First-principles data

Q: What does HSE06 give for BaCuSF in P4/nmm (in the unit cell of BaCuSeF)?
A: The theoretical band gap is 2.73 eV.
In experiments on BaCuSF (P4/nmm), the band gap is 3.2 eV (298 K, bulk, undoped).

Task: estimate the WC result for BaSrZrTiO6 in Pmmm.
Answer: theoretical band gap 2.24 eV